First-principles data

Q: What does HSE06 give for neutral Niᵢ in Hf₂Ni₃CuAl₂ (space group P3m1, No. 156) (32-atom host supercell, chemical potentials taken from the elemental phases) (remark: doubtful: it includes the strain energy of another functional's geometry)?
A: The energy of formation is 0.34 eV.

Task: estimate the PBEsol result for Si_P in LiMnPO₅ (space group P1̄, No. 2) (1 out of 4).
Answer: energy of substitution 0.22 eV

Task: estimate the HSE06 result for substitutional Rb on the K site in ordered K₀.₅Na₀.₅C (space group Pnma) (1 in 8) (remark: doubtful: it includes the strain energy of another functional's geometry).
Answer: energy of substitution 0.14 eV

Q: What does r2SCAN give for neutral V_O (site 4 of 5) in Cd₂In₂O₅ (space group R3m, No. 160) (36-atom simulation cell)?
A: The average displacement of first-nearest-neighbor atoms away from the defect site is -0.109 Å and the displacement d_max of the most displaced host atom is 0.369 Å.

Task: estimate the SevenNet-0 (machine-learned potential) result for S substituting for O in CuBiO2 (space group Immm) (1 in 16).
Answer: energy of substitution 2.11 eV

Q: What does PBEsol give for a (0001)-oriented Li₃As surface (space group P6₃/mmc, No. 194) (15.6 Å thick film)?
A: The calculated lowest direct band-gap energy E_dir is 1.393 eV.

Task: estimate the HSE12s result for a (110) slab of Pd₂AuBi (~9 Å thick, outermost Au replaced by Cu).
Answer: electron work function 4.53 eV

Task: estimate the HSE06 result for a (0 1 0)-oriented Ba₂SrTaO₆ surface (space group C2/m, No. 12) (9.1 Å thick film).
Answer: calculated E_gap 0.00 eV

Task: estimate the HISS+SOC result for a (1 0 0)-oriented Ba₂MgAsSb surface (space group Cmc2₁, No. 36) (7.1 Å thick film).
Answer: EA 2.87 eV

Q: What does PBEsol give for Mg5AgIn4 (space group P4/mmm)?
A: The heat of formation is -0.14 eV/atom.

Task: estimate the PBEsol result for a two-dimensional crystal of Bi₂S₂Se.
Answer: EA 5.35 eV

Task: estimate the r²SCAN+SOC result for the (100) surface of Y2IrSi2 (space group P4/mbm) (6.4 Å film).
Answer: calculated E_gap 0.00 eV

Task: estimate the r2SCAN result for a (1 1 0)-oriented MgSc₂Fe surface (space group P4/mmm, No. 123) (4.4 Å thick film).
Answer: calculated E_gap 0.00 eV

Q: What does r2SCAN give for K₂SCl₆ (space group C2/m, No. 12) (remark: doubtful)?
A: The direction-averaged hole mass mh (harmonic mean) is 1.907 m0.

Task: estimate the PBEsol result for K_Sr (9-fold site) in Ruddlesden–Popper Sr₃V₂O₇ (space group I4/mmm, No. 139) (1 out of 12) (remark: doubtful).
Answer: energy of substitution 2.51 eV

Q: What does PBEsol+D3 give for a (0 0 1)-oriented high-temperature BaSiO₃ surface (18.7 Å thick film)?
A: The ionization energy is 4.63 eV.